Calculated properties

According to r2SCAN meta-GGA, a (001)-oriented monoclinic Cu1 Ni6 Zr2 surface [C2/m, no. 12] (nonmagnetic calculation) has a surface energy γ of 2.22 J/m^2. According to r2SCAN meta-GGA, a (11-22)-oriented trigonal Al4 Ga2 O9 surface [P-3c1, no. 165] has a surface energy γ of 1.89 J/m^2. At the r2SCAN meta-GGA level, a (110)-oriented B2 RuAl surface [Pm-3m, no. 221] shows a surface energy γ of 2.44 J/m^2. According to r2SCAN meta-GGA, the (311) surface of Sm [Fm-3m] has a surface energy γ of 1.04 J/m^2. According to r2SCAN meta-GGA, a (201)-oriented tetragonal Ba1 O12 Sr3 Ti4 surface [P4/mmm, no. 123] has a surface energy γ of 1.28 J/m^2. According to r2SCAN meta-GGA, the (100) surface of Zr5CrSb2 [I4/mcm] has a surface energy γ of 1.29 J/m^2. According to r2SCAN meta-GGA, a (10-10)-oriented hexagonal As2 Co1 Hf1 Y1 surface [P6<sub>3</sub>mc, no. 186] (nonmagnetic calculation) has a surface energy γ of 1.58 J/m^2. According to r2SCAN meta-GGA, a (102)-oriented tetragonal Ag1 Cu1 Ge1 Te4 Zn1 surface [I-4, no. 82] has a surface energy γ of 0.33 J/m^2. According to r2SCAN meta-GGA, a (010)-oriented triclinic Ge2 O7 Y2 surface [P-1, no. 2] has a surface energy γ of 0.82 J/m^2. According to r2SCAN meta-GGA, a (010)-oriented triclinic Bi1 O5 Sr1 V1 surface [P-1, no. 2] has a surface energy γ of 0.60 J/m^2. At the r²SCAN+rVV10 level, the (011) surface of TaRu2 [Pnma] shows a surface energy γ of 3.41 J/m^2. At the r²SCAN+rVV10 level, a (10-10)-oriented hexagonal Al2 Ba1 Zn3 surface [P6/mmm, no. 191] shows a surface energy γ of 0.88 J/m^2. According to r²SCAN+rVV10, a (121)-oriented tetragonal Be2 Ge1 P4 Si1 surface [I-4, no. 82] has a surface energy γ of 1.39 J/m^2. According to r2SCAN meta-GGA, a (101)-oriented orthorhombic Co2 Ge7 Y3 surface [Cmmm, no. 65] (nonmagnetic calculation) has a surface energy γ of 1.17 J/m^2. According to r2SCAN meta-GGA, a (110)-oriented orthorhombic Lu2 O5 Zr1 surface [Cmcm, no. 63] has a surface energy γ of 0.96 J/m^2. According to r2SCAN meta-GGA, the (11-24) surface of PrPdSb [P63/mmc] has a surface energy γ of 0.96 J/m^2. At the r2SCAN meta-GGA level, a (221)-oriented orthorhombic Ir1 Mg6 surface [Cmcm, no. 63] shows a surface energy γ of 0.94 J/m^2. At the r²SCAN+rVV10 level, a (001)-oriented monoclinic Cu2 Mg1 S1 Se3 Si1 surface [Cm, no. 8] (remark: may be polar) shows a surface energy γ of 1.15 J/m^2. At the r2SCAN meta-GGA level, a (10-12)-oriented hexagonal Cu2 Ga1 Hf1 surface [P6<sub>3</sub>/mmc, no. 194] shows a surface energy γ of 2.00 J/m^2. According to r2SCAN meta-GGA, a (010)-oriented orthorhombic Cu5 Y3 surface [Cmcm, no. 63] has a surface energy γ of 1.12 J/m^2. At the r²SCAN+rVV10 level, a (101)-oriented tetragonal Bi2 O9 Sr1 Ta2 surface [I4/mmm, no. 139] shows a surface energy γ of 1.25 J/m^2. At the r2SCAN meta-GGA level, a (10-14)-oriented hexagonal Ba4 Ga5 Zn3 surface [P-6m2, no. 187] shows a surface energy γ of 0.62 J/m^2. At the r2SCAN meta-GGA level, a (313)-oriented monoclinic Al2 Ga1 N3 surface [Cm, no. 8] shows a surface energy γ of 2.32 J/m^2. According to r2SCAN meta-GGA, a (0001)-oriented trigonal Ag1 Ga2 Sc3 surface [P-3m1, no. 164] has a surface energy γ of 1.34 J/m^2. According to r²SCAN+rVV10, a (102)-oriented tetragonal Ge1 P4 Si1 Zn2 surface [I-4, no. 82] has a surface energy γ of 1.13 J/m^2. According to r2SCAN meta-GGA, a (110)-oriented tetragonal Cu2 Hg1 O4 surface [I4<sub>1</sub>/a, no. 88] (remark: may be polar) has a surface energy γ of 1.21 J/m^2. At the r²SCAN+rVV10 level, a (210)-oriented tetragonal Se2 Sr1 Zn1 surface [P-4m2, no. 115] (remark: perhaps lowered by a distortion) shows a surface energy γ of 0.30 J/m^2. According to r2SCAN meta-GGA, the (10-10) surface of CoAuO2 [P63/mmc] (no spin) has a surface energy γ of 1.30 J/m^2. At the r²SCAN+U+rVV10 level, a (001)-oriented monoclinic Cu2 Nd4 O7 surface [C2/m, no. 12] shows a surface energy γ of 1.17 J/m^2. According to r²SCAN+rVV10, a (010)-oriented orthorhombic Hg2 Te3 Zn1 surface [Imm2, no. 44] has a surface energy γ of 0.27 J/m^2. According to r2SCAN meta-GGA, the (100) surface plane of cadmium thiogallate (CdGa<sub>2</sub>S<sub>4</sub>) has a surface energy γ of 0.58 J/m^2. At the r2SCAN meta-GGA level, a (0001)-oriented rhombohedral Mg1 O4 Ti2 surface [R3m, no. 160] shows a surface energy γ of 1.50 J/m^2.